{"compound": "acetone adsorbed on hydroxylated anatase TiO2(001), with 4.7 terminal OH per nm²", "system": "coverage 0.78 per nm², reacted: C3H7O2 (with OH from the surface, on Ti)", "method": "r2SCAN+rVV10", "remark": "not checked against measurements; the real surface's reconstruction is left out; other products may be lower", "adsorption energy with surface reaction, referenced to the gas-phase molecule (exothermic negative) [eV]": -0.96}
{"compound": "HF adsorbed on bare tetragonal SrTiO3(001), TiO2-ended", "system": "coverage 0.83 per nm², reacted: split into F (on Ti) and H (on O), 1 F-H bond opened", "method": "r2SCAN+rVV10", "remark": "not checked against measurements; the real surface's reconstruction is left out; other products may be lower", "adsorption energy with surface reaction, referenced to the gas-phase molecule (exothermic negative) [eV]": -2.03}